Computed values

formula  system  theory  remark  interatomic distance d_N–N from the defect N, averaged over 2 adjacent N atoms [angstrom]
beta-trisilicon tetranitride  N-on-Si antisite, defect charge -2, C1 point symmetry  PBEsol at r2SCAN's lattice  the defect has a further local mode, which wasn't calculated  1.427